Calculated properties

Crystal, Space group, Case, Method, Remark, Theoretical E_gap [eV]
scheelite-type ZrGeO4, -, -, TASK, -, 5.36
hexagonal InIrHf, P-62m, -, HSEsol, -, 0.00
trigonal CaBaAsP, P3m1, -, PBEsol, doubtful: the gap is so narrow that the bands may be crossed or inverted, 0.06
hexagonal Yb5Si3(10-11), P63/mcm, 9.5 Å film, r2SCAN, -, 0.00
SrLaAuSTe2, Cmcm, "(010) surface, 14.4 Å film", r2SCAN, -, 1.03
Ru3RhAl8, C2/m, -, PBEsol, -, 0.00
rhombohedral TlLuS2(11-20), R-3m, 5.8 Å film, HSE06, -, 1.86
rhombohedral AgPt3(11-20), R-3m, 8.3 Å film, r²SCAN+SOC, -, 0.00
Mg2PdSn2, I41/amd, "(001) surface, 19.6 Å film", HSE06, -, 0.00
tetragonal BiAu2Pd2(100), P4/mbm, 3.6 Å film, HSE06, -, 0.00
HfGeSi2O8, Cmm2, "(100) surface, 9.2 Å film", HISS, -, 3.83
tetragonal PtRuHfSi2(100), I-4m2, 5.9 Å film, r2SCAN, -, 0.00